Simulation summary

At the PET-MAD-S 1.6 (machine-learned potential) level, Ge4SSe2Te (P4mm) shows a formation energy per atom of -0.10 eV/atom.
At the SevenNet-0+D3(BJ) (machine-learned potential) level, lithium hexahydridoplatinate(IV) (Fm-3m) shows a formation energy per atom of -0.42 eV/atom.
According to DFT-PBEsol, rock-salt ScBi (Fm-3m) has a formation energy per atom of -0.73 eV/atom.
At the r2SCAN+SOC level, the calcium mercury arsenide Ca3Hg2As4 (C2/m) (remark: doubtful: it includes the strain energy of another functional's geometry) shows a formation energy per atom of -0.87 eV/atom.
At the DFT (r2SCAN) level, Ta7Rh6 intermetallic (R-3m) shows a formation energy per atom of -0.45 eV/atom.
According to SCAN+rVV10, Sn3SbO4F3 (R3) (remark: doubtful: it includes the strain energy of another functional's geometry) has a formation energy per atom of -1.78 eV/atom.
According to hybrid DFT (HSE06), ReTe2 (P-6m2) (remark: doubtful: it includes the strain energy of another functional's geometry) has a formation energy per atom of 0.13 eV/atom.
At the DFT (r2SCAN) level, Ta2MoSi2 (P4/mbm) shows a formation energy per atom of -0.52 eV/atom.
According to r2SCAN+D3(BJ), tetracyanoethylene (P-43m) has a formation energy per atom of 0.32 eV/atom.
According to rev-vdW-DF2, Sb2Ga2S3Te3 (R3m) has a formation energy per atom of -0.28 eV/atom.
At the DFT (r2SCAN) level, Fe2Co2Al intermetallic (R-3m) shows a formation energy per atom of -0.29 eV/atom.
At the PET-OMat-S (machine-learned potential) level, Al2S2Se (I41md) shows a formation energy per atom of -1.01 eV/atom.
According to hybrid DFT (HSE06), ZnGeO3 (R-3c) has a formation energy per atom of -1.59 eV/atom.
At the DFT (r2SCAN) level, the cadmium lead phosphide CdPbP2 (P-4m2) shows a formation energy per atom of 0.03 eV/atom.
At the vdW-DF-C09 level, Sc3Pd2Zn3Ga intermetallic (P-6) shows a formation energy per atom of -0.64 eV/atom.
According to DFT-PBEsol, the vanadium telluride V3Te4 (R-3) has a formation energy per atom of -0.33 eV/atom.